Calculated properties

rSCAN predicts that a neutral In-site vacancy in InPt2Hf2Sb (#43) (24-atom host supercell, chemical potentials taken from the elemental phases) (remark: doubtful: it includes the strain energy of another functional's geometry) has an energy of formation of 3.91 eV. r2SCAN predicts that Tl at the Al position in AlAg4La5 (#123) (on 1 of 4 sublattice sites) has a substitutional energy of -0.20 eV.